LiFeSiO4 [No. 33] by HSE06 => calculated minimum direct band gap 4.41 eV
Y6TeO12 [No. 148] by HSE06 => calculated minimum direct band gap 5.11 eV, bandgap calculated with spin–orbit coupling (SOC) 4.95 eV, calculated density 5.52 g/cm³, decomposition energy (negative if stable) -37 meV atom⁻¹